Computed values

| crystal | case | method | remark | surface stress along the cell's 7.14 Å edge (positive if tensile) [N/m] | surface stress perpendicular to the cell's 7.14 Å edge (positive if tensile) [N/m] | magnitude of the shear surface stress along the cell's 7.14 Å edge [N/m] |
|---|---|---|---|---|---|---|
| free-standing (111) slab of polar orthorhombic (Pca21) Hf0.5Zr0.5O2 with 8 cation layers | polarization along c, alternating Hf and Zr planes, 1 F⁻ adsorbed on the positive surface and as many O replaced by F on the negative surface per 45 Å² cell | r2SCAN+rVV10 | not checked against measurements | 4.72 | 3.19 | 0.18 |